Calculated properties

Within transition-state theory on HSE06-D3(BJ)//r²SCAN+rVV10, the reaction SiH2Cl* → SiH2* + Cl* (decomposition of an adsorbed fragment; the group's Cl moves to a surface Si atom that is three or more bonds from its site, and its Si atom bonds to a surface Si atom that is two bonds from its site) at the two atoms of one dimer (Si-SiH2Cl and Si-Cl) on otherwise clean Si<sub>0.5</sub>Ge<sub>0.5</sub>(001)(2×1) of an unrelaxed epilayer lattice-locked to silicon, −2.0% biaxial strain (2.36 nm² simulation cell) (remark: r2SCAN+rVV10 missed its lab check on barriers; a state with two lone dangling bonds may have a lower, spin-polarized form; one random arrangement of the alloy; the reference surface relaxed to a lower form) is found to have a lg(k/s⁻¹) at 400 °C of 7.5, a lg(k/s⁻¹) at 600 °C of 8.5, a lg(k/s⁻¹) at 800 °C of 9.2 and a lg(k/s⁻¹) at 1000 °C of 9.6. Within transition-state theory on HSE06-D3(BJ)//r²SCAN+rVV10, the etch step (*Ge)2GeBr2 → the surface without it + GeBr2(g) (GeBr2 leaving; once the site has reacted with 1 Br2) on Ge(100)-(2×1), with one Br on each dimer atom (1.28 nm² cell) (remark: r2SCAN+rVV10 missed its lab check on barriers; a lower path may exist; includes the strain of a crowded layer; one ligand starts as a bridge to another atom; other bonds change too) is found to have a common logarithm of the barrier-crossing rate coefficient in s⁻¹ at 25 °C of 1.6, a common logarithm of the barrier-crossing rate coefficient in s⁻¹ at 250 °C of 6.4 and a common logarithm of the barrier-crossing rate coefficient in s⁻¹ at 600 °C of 9.0.